Simulation summary

## Al(Me-amd) adsorbed on Al-terminated θ-CuAl2(001) precovered with 10.9 Al per nm², 1.46 nm² cell, Me-amd: N,N'-dimethylacetamidinate
RPBE//rev-vdW-DF2 results
remark: the same calculation in rev-vdW-DF2 missed its lab check on clean surfaces; the surface itself rearranges
formation energy (against Al(s), CH4(g), NH3(g) and H2(g)): 3.98 eV
change in adsorption energy from the clean surface (positive if weaker): -0.94 eV

## Mo(PF<sub>3</sub>)<sub>3</sub> adspecies on the Si termination of tetragonal MoSi<sub>2</sub>(112)
optB88-vdW//rev-vdW-DF2 results
remark: the same calculation in rev-vdW-DF2 missed its lab check
formation energy (against Mo(s), HF(g), PH3(g) and H2(g)): -7.81 eV

## Mo((CH3)3CN)2(N(CH3)2)(NH3) adsorbed on Mo/N-terminated β-Mo2N(001)
r²SCAN+rVV10//rev-vdW-DF2 results
remark: the same calculation in rev-vdW-DF2 missed its lab check; the program warned about an electronic state; some starts fell apart, so it may be short-lived
formation energy (against Mo(s), CH4(g), NH3(g) and H2(g)): 4.05 eV

## Rh(CH2CHCH2)2(CH2CHCH) adsorbed on Si-terminated MnP-type RhSi(011) (axes b < a < c)
optB88-vdW//rev-vdW-DF2 results
remark: the same calculation in rev-vdW-DF2 missed its lab check
formation energy (against Rh(s), CH4(g) and H2(g)): 7.91 eV

## CH3CH2CH2 adsorbed on Si-terminated Mo3Si(110)
r²SCAN+rVV10//rev-vdW-DF2 results
remark: the same calculation in rev-vdW-DF2 missed its lab check
formation energy (against CH4(g) and H2(g)): 1.43 eV

## Al(C2H5)(EtCp) adsorbed on Al/Ni-terminated NiAl(110)
optB88-vdW//rev-vdW-DF2 results
remark: the same calculation in rev-vdW-DF2 missed its lab check
formation energy (against Al(s), CH4(g) and H2(g)): 6.69 eV

## atomic H adsorbed on N-terminated ε-TaN(10-11)
RPBE//rev-vdW-DF2 results
remark: the same calculation in rev-vdW-DF2 missed its lab check
formation energy (against H2(g)): -0.80 eV

## CHF2 adsorbed on Ir(211)
optB88-vdW//rev-vdW-DF2 results
remark: the same calculation in rev-vdW-DF2 missed its lab check
formation energy (against HF(g), CH4(g) and H2(g)): 1.25 eV